Simulation summary

| Formula | Space group | Theory | Result |
|---|---|---|---|
| CaLaCrWO6 | Pc, monoclinic | r²SCAN+U | sizes of spin moments (with spin-orbit coupling, Cr) 2.33 μB; sizes of spin moments (with spin-orbit coupling, W) 0.84 μB; net spin moment (with spin-orbit coupling) 1.04 μB per formula unit |
| YAm2O6 | Immm | r²SCAN | sizes of spin moments (with spin-orbit coupling, Am) 4.32 μB; sizes of spin moments (with spin-orbit coupling, O) 0.15 μB; net spin moment (with spin-orbit coupling) 8.69 μB per formula unit |